Compound & Case & Method & Remark & Adsorbate-induced shift in the spin moment of the FM slab [μB per molecule] \\
\hline
bare (111)-oriented nickel surface & ordered monolayer of the carboxylic acid C13H10O2 (R-COOH → RCOO* + ½ H2, R = biphenyl-4-yl), coverage 3.85 molecules nm⁻², 2 per surface cell & r²SCAN+rVV10 on rev-vdW-DF2 geometries & not checked against measurements; uncertain by about 0.2 μB & 0.1 \\